{"formula": "lone Cr ad-atom on Pt(111)", "xc": "r2SCAN+rVV10", "remark": "this method missed its lab check on metal adatoms; the program warned about an electronic state", "adatom adsorption energy, E_ads = E(slab+atom) − E(slab) − E(atom) [eV]": -3.664}
{"formula": "lone Ge ad-atom on Ag(100)", "xc": "DFT (PBEsol)", "remark": "not checked against measurements", "adatom adsorption energy, E_ads = E(slab+atom) − E(slab) − E(atom) [eV]": -3.996}
{"formula": "a single P adatom on monolayer WSe2", "xc": "rev-vdW-DF2", "remark": "not checked against measurements", "adatom adsorption energy, E_ads = E(slab+atom) − E(slab) − E(atom) [eV]": -0.520}
{"formula": "a single W adatom on monolayer h-BN under 3% of biaxial tension", "xc": "r2SCAN+rVV10", "remark": "this method missed its lab check on metal adatoms; functionals disagree on its spin", "adatom adsorption energy, E_ads = E(slab+atom) − E(slab) − E(atom) [eV]": -0.393}
{"formula": "isolated Pt adatom on Cl-passivated Si(111) with one Cl per top-layer Si atom", "xc": "r2SCAN+rVV10", "remark": "this method missed its lab check on metal adatoms; the adatom is metastable, as it's lower once it enters or rearranges the surface; it lies within the top layers, so is no ordinary adatom", "adatom adsorption energy, E_ads = E(slab+atom) − E(slab) − E(atom) [eV]": -4.919}
{"formula": "single sodium atom on the ruthenium (0001) surface covered by a full monolayer of hydrogen at fcc hollow sites", "xc": "rev-vdW-DF2", "remark": "the same calculation in r2SCAN+rVV10 missed its lab check on metal adatoms", "adatom adsorption energy, E_ads = E(slab+atom) − E(slab) − E(atom) [eV]": -2.033}
{"formula": "a single W adatom on Ti(0001) under 3% of biaxial compression", "xc": "RPBE", "remark": "the same calculation in r2SCAN+rVV10 missed its lab check on metal adatoms; functionals disagree on its spin; the clean slab's structure differs between functionals", "adatom adsorption energy, E_ads = E(slab+atom) − E(slab) − E(atom) [eV]": -5.530}
{"formula": "single gold adatom supported on monolayer HfS2 in the 1T phase", "xc": "r2SCAN+rVV10", "remark": "this method missed its lab check on metal adatoms; may depend on the cell and k-mesh", "adatom adsorption energy, E_ads = E(slab+atom) − E(slab) − E(atom) [eV]": -1.292}
{"formula": "single adsorbed antimony atom on the uncovered (100) facet of c-TaN in its distorted geometry", "xc": "r2SCAN+rVV10", "remark": "not checked against measurements; the slab's magnetism may be an artefact; a soft, vacancy-free slab, unlike the real crystal", "adatom adsorption energy, E_ads = E(slab+atom) − E(slab) − E(atom) [eV]": -3.067}
{"formula": "single Ti adatom on a WS2 monolayer", "xc": "DFT (PBEsol)", "remark": "the same calculation in r2SCAN+rVV10 missed its lab check on metal adatoms; a closer site of lower spin may have been missed; the adatom is metastable, as it's lower once it enters or rearranges the surface", "adatom adsorption energy, E_ads = E(slab+atom) − E(slab) − E(atom) [eV]": -2.516}
{"formula": "single Au adatom on Mo(110) with both in-plane lattice constants reduced by 3%", "xc": "r2SCAN+rVV10", "remark": "this method missed its lab check on metal adatoms", "adatom adsorption energy, E_ads = E(slab+atom) − E(slab) − E(atom) [eV]": -4.109}
{"formula": "a single Si adatom on 4H-SiC(0001), with one H on each top Si atom", "xc": "r2SCAN+rVV10", "remark": "not checked against measurements; the adatom is metastable, as it's lower once it enters or rearranges the surface; it has partly or wholly broken a bond of the surface", "adatom adsorption energy, E_ads = E(slab+atom) − E(slab) − E(atom) [eV]": -1.885}